Simulation summary

formula, system, functional, remark, result
low-density amorphous InGaZnO₄ (5.24 g/cm³), "O atom (of a hydroxyl; neighbours Ga at 1.87 Å (which has 4 O), Zn at 2.01 Å (5 O); H at 0.968 Å; 0.97 Å from the defect) at interstitial H (charge -1; as a hydroxyl; nearest metals Ga at 2.4 Å, Zn at 2.5 Å, Ga at 2.6 Å, Zn at 2.6 Å and Zn at 3.0 Å)", LAK on r2SCAN geometries, "such values missed their lab check; a learned potential made the glass; metals trap two of the electrons, and in HSE06 such forms are almost never as stable as charge +1; includes a lasting rearrangement of the glass", C_Q(¹⁷O) -7.00 MHz; quadrupolar asymmetry 0.62
amorphous In-Ga-Zn-O (In:Ga:Zn = 3:1:2), "O atom (bonded to 3 In and 1 Zn at 2.00 to 2.38 Å), pristine structure from quench run 3", HSE06 on r2SCAN geometries, such values missed their lab check; a learned potential made the glass, C_Q(¹⁷O) -2.90 MHz